DFT results

| Compound | Space group | Method | Result |
|---|---|---|---|
| AgCdBeAlS4 | I-4 | DFT-HSE06 | calculated least direct gap 3.21 eV |
| scandium palladium arsenide ScPdAs | F-43m, no. 216 | DFT-HSE06 | calculated least direct gap 1.06 eV; calculated band gap with spin-orbit coupling 0.70 eV |
| Rb3Mo2O8 | C2/m | r²SCAN+U | calculated least direct gap 1.31 eV |
| CsSiTe2 | I-42m, no. 121 | DFT-HSE06 | calculated least direct gap 2.79 eV; calculated band gap with spin-orbit coupling 2.71 eV |
| Ba4Hf3O8(O2)2 | C2/m | DFT-HSE06 | calculated least direct gap 4.71 eV |
| CuIn2PS2 | I-4m2, no. 119 | DFT-HSE06 | calculated least direct gap 0.98 eV; calculated band gap with spin-orbit coupling 0.98 eV |
| CaZnPbAs2 | R-3m | DFT-HSE06 | calculated least direct gap 0.39 eV |
| calcium copper oxide CaCu2O4 | I41/a, no. 88 | r²SCAN+U | calculated least direct gap 1.07 eV |
| rubidium lanthanum oxide RbLaO2 | P63/mmc, no. 194 | DFT-HSE06 | calculated least direct gap 5.03 eV |
| MgZnS2 | P3m1 | DFT-HSE06 | calculated least direct gap 3.32 eV |
| magnesium ruthenium chloride Mg2RuCl6 | C2/m, no. 12 | DFT-HSE06 | calculated least direct gap 3.68 eV; calculated band gap with spin-orbit coupling 3.64 eV |
| TlInBr3 | P21/c | DFT-HSE06 | calculated least direct gap 3.63 eV; calculated band gap with spin-orbit coupling 3.48 eV |
| CsLuSi4Te10 | I-4, no. 82 | DFT-HSE06 | calculated least direct gap 2.40 eV; calculated band gap with spin-orbit coupling 2.39 eV |
| silver gold scandium oxide AgAuSc2O4 | R-3m, no. 166 | DFT-HSE06 | calculated least direct gap 2.94 eV; calculated band gap with spin-orbit coupling 2.45 eV |
| Lu3TaO7 | P21/c | DFT-HSE06 | calculated least direct gap 5.36 eV |
| melilite-type Y2Be2SiO7 | - | DFT-HSE06 | calculated least direct gap 7.01 eV |